Computed values

PtIr2Al6 (space group Pmmm) (-0.5% biaxial strain in the (001) plane) was studied in DFT-PBEsol, where its D(E) averaged from about 0.2 eV below to about 0.2 eV above EF equals 0.389 states/eV per atom, its ΔE vs. the undeformed cell equals 0.956 meV/atom and its avg. in-plane stress (+ = tension) equals -1.905 GPa.
hexagonal BiGaNi3Y (space group P-6m2) was studied in DFT-PBE, where its D(E) averaged from about 0.2 eV below to about 0.2 eV above EF equals 0.864 states/eV per atom.
Within DFT-PBEsol, NbCrSe2 (space group P-6m2) (+1% biaxial strain in the (10-10) plane) (remark: not the ground state) is found to have a D(E) averaged from about 0.2 eV below to about 0.2 eV above EF of 0.410 states/eV per atom, an average electron speed at the Fermi level of 3.338 10⁵ m/s, a DOS spin polarization near EF of 37.61 %, a largest single-site spin moment (m_max) of 3.463 μ_B, a ΔE vs. the undeformed cell of 2.823 meV/atom and an avg. in-plane stress (+ = tension) of 2.268 GPa.
Ca2NdIn (space group Fm-3m) was studied in DFT-r2SCAN, where its D(E) averaged from about 0.2 eV below to about 0.2 eV above EF equals 3.579 states/eV per atom, its average electron speed at the Fermi level equals 0.500 10⁵ m/s, its DOS spin polarization near EF equals 98.19 % and its largest single-site spin moment (m_max) equals 3.455 μ_B.
Within DFT-PBE, rhombohedral CoRh (space group R-3m) (+2% strain applied along the [11-20] axis) is found to have a D(E) averaged from about 0.2 eV below to about 0.2 eV above EF of 1.485 states/eV per atom, an average electron speed at the Fermi level of 3.431 10⁵ m/s, a DOS spin polarization near EF of -32.49 %, a largest single-site spin moment (m_max) of 1.920 μ_B, a ΔE vs. the undeformed cell of 4.373 meV/atom and a uniaxial stress σ (positive in tension) of 5.440 GPa.
Within revPBE, hexagonal AgRu (space group P-6m2) is found to have a D(E) averaged from about 0.2 eV below to about 0.2 eV above EF of 1.099 states/eV per atom, a DOS spin polarization near EF of 4.59 % and a largest single-site spin moment (m_max) of 1.078 μ_B.
trigonal WSnS2Te2 (space group P3m1) was studied in r²SCAN+rVV10, where its D(E) averaged from about 0.2 eV below to about 0.2 eV above EF equals 0.525 states/eV per atom.
Within revTPSS, TiTa2NbC4 (space group C2/m) (+1% uniaxial strain along [100]) is found to have a D(E) averaged from about 0.2 eV below to about 0.2 eV above EF of 0.323 states/eV per atom.
Within AM05, rhombohedral Al2PBi (space group R3m) ((11-20) plane strained biaxially by +1.5%) is found to have a D(E) averaged from about 0.2 eV below to about 0.2 eV above EF of 0.062 states/eV per atom.
Within WC, Ba2InBi (space group Amm2) is found to have a D(E) averaged from about 0.2 eV below to about 0.2 eV above EF of 0.526 states/eV per atom and an average electron speed at the Fermi level of 3.673 10⁵ m/s.
Within DFT-PBEsol, cubic AlAgTa6 (space group Pm-3) ((001) plane strained biaxially by +1.5%) is found to have a D(E) averaged from about 0.2 eV below to about 0.2 eV above EF of 1.383 states/eV per atom.
Within DFT-PBEsol, rhombohedral HfTiCN (space group R3m) (lattice fixed to that of TiTaCN) is found to have a D(E) averaged from about 0.2 eV below to about 0.2 eV above EF of 0.280 states/eV per atom and an average electron speed at the Fermi level of 7.051 10⁵ m/s.
Within DFT-PBE, tetragonal PbScY (space group I4/mmm) is found to have a D(E) averaged from about 0.2 eV below to about 0.2 eV above EF of 1.335 states/eV per atom.
Within SCAN, cubic V (space group Im-3m) (P = 2.5 GPa) is found to have a D(E) averaged from about 0.2 eV below to about 0.2 eV above EF of 1.668 states/eV per atom and an average electron speed at the Fermi level of 4.157 10⁵ m/s.
hexagonal Co6VTa (space group P-6m2) was studied in DFT-PBEsol, where its D(E) averaged from about 0.2 eV below to about 0.2 eV above EF equals 0.918 states/eV per atom.
Within DFT-r2SCAN, rhombohedral GaBSb2 (space group R3m) (lattice fixed to that of InBSb2) (remark: doubtful) is found to have a D(E) averaged from about 0.2 eV below to about 0.2 eV above EF of 0.048 states/eV per atom.
cubic NbTiSr2O6 (space group Fm-3m) was studied in DFT-PBE, where its D(E) averaged from about 0.2 eV below to about 0.2 eV above EF equals 0.204 states/eV per atom.
B2 MgAu (space group Pm-3m) (uniaxial [001] strain of +3.6%, laterally clamped) was studied in DFT-PBE, where its D(E) averaged from about 0.2 eV below to about 0.2 eV above EF equals 0.293 states/eV per atom, its average electron speed at the Fermi level equals 13.27 10⁵ m/s, its ΔE vs. the undeformed cell equals 7.456 meV/atom and its uniaxial stress σ (positive in tension) equals 3.560 GPa.
hexagonal Ag2Nb (space group P6_422) (P = 4.5 GPa) was studied in DFT (LDA), where its D(E) averaged from about 0.2 eV below to about 0.2 eV above EF equals 0.770 states/eV per atom.
A sheet of ReMoSe4 (ε_biax = -1% in plane) was studied in WC, where its D(E) averaged from about 0.2 eV below to about 0.2 eV above EF equals 0.384 states/eV per atom.
hexagonal MoTaS4 (space group P-6m2) ((0001) plane strained biaxially by +1%) was studied in DFT (LDA), where its D(E) averaged from about 0.2 eV below to about 0.2 eV above EF equals 0.400 states/eV per atom.
Within DFT-PBEsol, orthorhombic AgTiCo2 (space group Pmm2) (lattice fixed to that of Co2NiAg) is found to have a D(E) averaged from about 0.2 eV below to about 0.2 eV above EF of 1.094 states/eV per atom, an average electron speed at the Fermi level of 2.401 10⁵ m/s, a DOS spin polarization near EF of -9.75 %, a largest single-site spin moment (m_max) of 0.937 μ_B, a direction-averaged Drude plasma frequency of 4.149 eV and a direction-averaged ρλ of 8.519 10⁻¹⁶ Ω m².
Within DFT-PBE, tetragonal NiPd2IrGe2 (space group P-4m2) (-2.4% strain applied along the [100] axis) is found to have a D(E) averaged from about 0.2 eV below to about 0.2 eV above EF of 0.415 states/eV per atom, a ΔE vs. the undeformed cell of 2.549 meV/atom and a uniaxial stress σ (positive in tension) of -2.106 GPa.
trigonal SnInCuAu2 (space group P3m1) was studied in DFT-PBE, where its D(E) averaged from about 0.2 eV below to about 0.2 eV above EF equals 0.344 states/eV per atom.